First-principles data

r2SCAN on HSE06 geometries gives B$_{Si}$-C$_{Si}$ in 4H-SiC (4H polytype, charge 0, spin 1/2, on the quasi-cubic site of Si and the quasi-cubic site of Si, about C1 symmetry, nucleus: C with 1 C at 1.67 Å and 3 Si at 1.92 to 1.94 Å, 2.53 Å from the atom with the most spin) (remark: in a test radical the isotropic part was over 25% off the all-electron value) an A$_{iso}$(¹³C) of 53.3 MHz and a ¹³C anisotropic hyperfine parameter b (A∥ = a + 2b) of 5.93 MHz.